{"formula": "polar Pca2_1 Hf₀.₅Zr₀.₅O₂(001) slab between the (0001) faces of two zirconium electrodes shorted together", "case": "8 cation planes thick, ordered alloy, hcp Zr strained to fit the film, abrupt single-domain model, polarization counted from cubic fluorite, at the interface that the polarization points toward", "xc": "r2SCAN+rVV10", "remark": "not checked against measurements; the electrode is strained by up to 6.6%; an electrode reconstructed", "d(outermost film cations–first electrode plane) [Å]": 2.66, "intralayer buckling of the electrode's 1st layer [Å]": 1.01, "QTAIM charge per unit area on the closer half of the electrode [e/nm²]": 3.13, "average Bader charge per O atom in the film's outermost O layer [e]": -1.39, "maximum O–cation rumpling at the film's termination (positive for O outward) [Å]": 1.24}